First-principles data

Calculations on Fe₄AlGeO₈ [P2₁, no. 4] with r²SCAN yield an E_compound − E_competing phases of 50 meV per atom.
Calculations on MnGeSi2N5 [P21/m] with r²SCAN yield an E_compound − E_competing phases of 47 meV per atom and a cohesive energy (E_coh) of 5.29 eV/atom.
With r2SCAN+rVV10, we obtain for GeSiN₂S [C2, no. 5] an E_compound − E_competing phases of 68 meV per atom and a cohesive energy (E_coh) of 5.04 eV/atom.
Calculations on TlHg₃O₂F₃ [P6₃mc, no. 186] with r2SCAN+rVV10 yield an E_compound − E_competing phases of 81 meV per atom.
With r2SCAN+rVV10, we obtain for Ag₂Be₂SnS₅ [P2₁, no. 4] an E_compound − E_competing phases of 65 meV per atom and a cohesive energy (E_coh) of 3.93 eV/atom.
With r²SCAN, we obtain for Sc₂ZrTaN₅ [P-1, no. 2] an E_compound − E_competing phases of 29 meV per atom and a cohesive energy (E_coh) of 6.86 eV/atom.
Calculations on VPdAu [Pmmn, no. 59] with r²SCAN yield an E_compound − E_competing phases of 25 meV per atom and a density of states at the Fermi level of 0.37 per eV per atom.
With r2SCAN+U, we obtain for CaNiMoO₆ [P-1, no. 2] an E_compound − E_competing phases of 94 meV per atom.